Computed values

Q: What does r2SCAN meta-GGA give for Y2Cu4ZnSi3 (P-4m2)?
A: The minimum copper–silicon bond distance d_min is 2.30 Å, the minimum copper–zinc bond distance d_min is 2.41 Å and the minimum yttrium–silicon bond distance d_min is 3.03 Å.

Task: estimate the r²SCAN+rVV10 result for Fr3O4At (Imm2).
Answer: minimum oxygen–astatine bond distance d_min 1.94 Å and minimum francium–oxygen bond distance d_min 2.78 Å